Simulation summary

[PBE] ordered AlP₀.₅As₀.₅ (space group R3̄m), (112̄0) surface plane, 16.4 Å thick layer: ⟨dNN⟩ = 2.507 Å, film thickness (nucleus to nucleus) = 14.79 Å, shortest interatomic distance = 2.428 Å
[PBEsol] ordered PbSe₀.₆Te₀.₄ (space group C2/m), (100) surface plane, 12.7 Å thick layer: ⟨dNN⟩ = 2.900 Å, film thickness (nucleus to nucleus) = 11.18 Å, shortest interatomic distance = 2.790 Å
[PBEsol] PdPb2 (space group I4/mcm), (101) surface, 11.1 Å film: ⟨dNN⟩ = 2.838 Å, film thickness (nucleus to nucleus) = 9.481 Å, shortest interatomic distance = 2.737 Å
[LDA] GaAlP2 (space group P-4m2), (100) surface, 17.3 Å film: ⟨dNN⟩ = 2.329 Å, film thickness (nucleus to nucleus) = 15.73 Å, shortest interatomic distance = 2.300 Å
[PBE] Pd₂Pt (space group I4/mmm), (001) surface plane, 17.8 Å thick layer: ⟨dNN⟩ = 2.782 Å, film thickness (nucleus to nucleus) = 15.70 Å, shortest interatomic distance = 2.771 Å
[PBE] Al₄Ni (space group I4/m), (001) surface plane, 7.7 Å thick layer: ⟨dNN⟩ = 2.470 Å, film thickness (nucleus to nucleus) = 6.777 Å, shortest interatomic distance = 2.416 Å
[PBEsol] hexagonal Na3Sb (space group P63/mmc), (0001) surface, 18.9 Å film: ⟨dNN⟩ = 3.092 Å, film thickness (nucleus to nucleus) = 17.08 Å, shortest interatomic distance = 3.065 Å
[PBEsol] W2CoB2 (space group Immm), (100) surface, 6.3 Å film: ⟨dNN⟩ = 2.023 Å, film thickness (nucleus to nucleus) = 4.661 Å, shortest interatomic distance = 1.765 Å
[PBE] InAl2Sb3 (space group P3m1), (11-20) surface, 4.5 Å film: ⟨dNN⟩ = 2.676 Å, film thickness (nucleus to nucleus) = 3.118 Å, shortest interatomic distance = 2.639 Å
[r2SCAN] AsHgK (space group P6₃/mmc), (112̄0) surface plane, 9.0 Å thick layer: ⟨dNN⟩ = 2.787 Å, film thickness (nucleus to nucleus) = 7.269 Å, shortest interatomic distance = 2.482 Å
[PBE+D3(BJ)] 3R-TaS2 (space group R3m), sheet, 5 layers: ⟨dNN⟩ = 2.469 Å, height difference Δz between the highest and lowest atoms = 27.03 Å, mean interlayer d-spacing = 5.970 Å
[PBE] R-niobium(V) oxide (space group C2/m), (100) surface plane, 12.9 Å thick layer: ⟨dNN⟩ = 1.850 Å, film thickness (nucleus to nucleus) = 11.04 Å, shortest interatomic distance = 1.758 Å